Simulation summary

Calculations on an O vacancy plus 2 extra H atoms near the interface between (001)-oriented bixbyite In₂O₃ and an amorphous Al₂O₃ overlayer (0.0 Å away from interface 1, within the bixbyite In₂O₃) with HSE06 (remark: one site in one model; not checked against measurements) yield a binding energy (positive if bound) relative to 2 separate atoms of interstitial H 7.3 Å into the bixbyite In2O3 (Fermi level at the CBM of bixbyite In2O3) of 0.35 eV.